1. Li3MgO5Ta (Cm, No. 8): the Bethe-Salpeter equation (on r2SCAN's bands) Eb^BSE (lowest singlet exciton) 1.307 eV, energy offset ΔE of the lowest optically bright exciton from the lowest singlet state 0.000 meV, energy of the first non-dark singlet exciton relative to the lowest singlet 0.000 meV, total oscillator strength f_tot of the first bright exciton 0.18 per nm³, oscillator strength of the first bright exciton along its strongest polarization direction 0.5 per nm³, energy of the lowest singlet exciton relative to the lowest triplet 151.6 meV
2. F7Ge2Sc (Immm, No. 71): the Bethe-Salpeter equation (on r2SCAN's bands) Eb^BSE (lowest singlet exciton) 1.127 eV, energy offset ΔE of the lowest optically bright exciton from the lowest singlet state 0.000 meV, total oscillator strength f_tot of the first bright exciton 2.52 per nm³, energy of the lowest singlet exciton relative to the lowest triplet 1132.4 meV